Calculated properties

Crystal, Space group, Method, Result
Ti4Pt5Al, P4/mmm, DFT (r2SCAN), interband part of Im ε(ω) at a photon energy of 0.5 eV 69; interband part of Im ε(ω) at a photon energy of 0.75 eV 39; interband part of Im ε(ω) at a photon energy of 1 eV 51; interband part of Im ε(ω) at a photon energy of 1.25 eV 35; interband part of Im ε(ω) at a photon energy of 1.5 eV 24; interband part of Im ε(ω) at a photon energy of 2 eV 21
Zr2MoAl, P4/mmm, DFT (r2SCAN), interband part of Im ε(ω) at a photon energy of 3 eV 26; interband part of Im ε(ω) at a photon energy of 5 eV 8.6
TbRu2P2, I4/mmm, DFT (r2SCAN), interband part of Im ε(ω) at a photon energy of 0.5 eV 28; interband part of Im ε(ω) at a photon energy of 0.75 eV 23; interband part of Im ε(ω) at a photon energy of 1 eV 26; interband part of Im ε(ω) at a photon energy of 1.25 eV 20; interband part of Im ε(ω) at a photon energy of 1.5 eV 15; interband part of Im ε(ω) at a photon energy of 2 eV 14
Hf6C3O2N, C2/m, DFT (r2SCAN), interband part of Im ε(ω) at a photon energy of 3 eV 3.5; interband part of Im ε(ω) at a photon energy of 5 eV 5.2
Y5In2Ge2, Cmce, DFT (r2SCAN), interband part of Im ε(ω) at a photon energy of 0.5 eV 49; interband part of Im ε(ω) at a photon energy of 0.75 eV 39; interband part of Im ε(ω) at a photon energy of 1 eV 29; interband part of Im ε(ω) at a photon energy of 1.25 eV 22; interband part of Im ε(ω) at a photon energy of 1.5 eV 17; interband part of Im ε(ω) at a photon energy of 2 eV 14
YScZr2N4, Imma, DFT (r2SCAN), interband part of Im ε(ω) at a photon energy of 3 eV 2.2; interband part of Im ε(ω) at a photon energy of 5 eV 5.1
Ni4Al, I4/m, DFT (r2SCAN), interband part of Im ε(ω) at a photon energy of 3 eV 9.0; interband part of Im ε(ω) at a photon energy of 5 eV 7.2
CaPd2Zn10, Fmmm, DFT (r2SCAN), interband part of Im ε(ω) at a photon energy of 3 eV 8.6; interband part of Im ε(ω) at a photon energy of 5 eV 4.7
La4GeTe3, I4/mmm, r²SCAN+rVV10, interband part of Im ε(ω) at a photon energy of 0.5 eV 8.3; interband part of Im ε(ω) at a photon energy of 0.75 eV 4.2; interband part of Im ε(ω) at a photon energy of 1 eV 2.7; interband part of Im ε(ω) at a photon energy of 1.25 eV 4.6; interband part of Im ε(ω) at a photon energy of 1.5 eV 6.9; interband part of Im ε(ω) at a photon energy of 2 eV 7.1
Ni8PdP2, P-1, DFT (r2SCAN), interband part of Im ε(ω) at a photon energy of 0.5 eV 111; interband part of Im ε(ω) at a photon energy of 0.75 eV 67; interband part of Im ε(ω) at a photon energy of 1 eV 46; interband part of Im ε(ω) at a photon energy of 1.25 eV 33; interband part of Im ε(ω) at a photon energy of 1.5 eV 25; interband part of Im ε(ω) at a photon energy of 2 eV 18
Y2ZnGa3, Fmmm, DFT (r2SCAN), interband part of Im ε(ω) at a photon energy of 3 eV 14; interband part of Im ε(ω) at a photon energy of 5 eV 9.3
Fe2RhPd, P4/mmm, DFT (r2SCAN), interband part of Im ε(ω) at a photon energy of 3 eV 18; interband part of Im ε(ω) at a photon energy of 5 eV 5.9
Sr2RhPdH6, I4/mmm, DFT (r2SCAN), interband part of Im ε(ω) at a photon energy of 0.5 eV 0.18; interband part of Im ε(ω) at a photon energy of 0.75 eV 5.0; interband part of Im ε(ω) at a photon energy of 1 eV 26; interband part of Im ε(ω) at a photon energy of 1.25 eV 30; interband part of Im ε(ω) at a photon energy of 1.5 eV 17; interband part of Im ε(ω) at a photon energy of 2 eV 5.1
La4Mg, I4/mmm, DFT (r2SCAN), interband part of Im ε(ω) at a photon energy of 0.5 eV 63; interband part of Im ε(ω) at a photon energy of 0.75 eV 48; interband part of Im ε(ω) at a photon energy of 1 eV 48; interband part of Im ε(ω) at a photon energy of 1.25 eV 40; interband part of Im ε(ω) at a photon energy of 1.5 eV 32; interband part of Im ε(ω) at a photon energy of 2 eV 21
Ca2Pt4GeSb3, P-4m2, DFT (r2SCAN), interband part of Im ε(ω) at a photon energy of 0.5 eV 51; interband part of Im ε(ω) at a photon energy of 0.75 eV 36; interband part of Im ε(ω) at a photon energy of 1 eV 25; interband part of Im ε(ω) at a photon energy of 1.25 eV 22; interband part of Im ε(ω) at a photon energy of 1.5 eV 18; interband part of Im ε(ω) at a photon energy of 2 eV 11
Ba3Bi2InO9, P-3m1, DFT (r2SCAN), interband part of Im ε(ω) at a photon energy of 3 eV 1.3; interband part of Im ε(ω) at a photon energy of 5 eV 1.4